Simulation summary

Calculations on an O atom (neighbours Ga at 1.84 Å (which has 4 O), In at 2.10 Å (6 O), In at 2.12 Å (5 O); 2.5 Å from the defect) at interstitial H (charge -1; as H on metal; nearest metals Zn at 1.8 Å, In at 2.0 Å, In at 2.4 Å, Ga at 2.7 Å and Ga at 2.7 Å) in melt-quenched amorphous InGaZnO$_{4}$ (quench rate 3 K/ps) with HSE06 on r2SCAN geometries (remark: such values missed their lab check; a learned potential made the glass; usually not the lowest form at this charge) yield a C_Q(¹⁷O) of 3.82 MHz and an asymmetry parameter η of the electric field gradient tensor of 0.42.